Computed values

Crystal	Space group	Case	Theory	Remark	ΔH_f [eV atom⁻¹]
WMoTe4	Pmn21	2D sheet, thickness 1 layer	optB88-vdW	doubtful: it includes the strain energy of another functional's geometry	0.0
Cr5Te3S5	Cm	-	SevenNet-l3i5 (machine-learned potential)	-	-0.5